Simulation summary

When a substitutional iron atom (Fe_Ge) in germanium (at the measured lattice, charge -2, spin 2, about D2d symmetry, nucleus: Fe with 4 Ge at 2.40 Å, part of the defect and with the most spin) is calculated with PBEsol on HSE06 geometries (remark: transition-metal guests' couplings missed their lab check; another electronic state than HSE06's; the orbital term is left out, and may be large), the isotropic ⁵⁷Fe hyperfine coupling a is -3.99 MHz and the axial ⁵⁷Fe hyperfine coupling b (A∥ = a + 2b) is 3.69 MHz.
When the chlorine-iron pair (Cl_O–Fe_Ga) in β-gallium(III) oxide [C2/m, no. 12] (charge +1, spin 5/2, on the O site with 3 Ga at a mean 1.91 Å and the Ga site with 6 O at a mean 2.00 Å, about C1 symmetry, nucleus: Fe with 5 O at 1.93 to 2.13 Å and 1 Cl at 2.40 Å, part of the defect and with the most spin) is calculated with r2SCAN on HSE06 geometries (remark: transition-metal guests' couplings missed their lab check; the orbital term is left out, and may be large), the isotropic ⁵⁷Fe hyperfine coupling a is -16.1 MHz and the axial ⁵⁷Fe hyperfine coupling b (A∥ = a + 2b) is -0.10 MHz.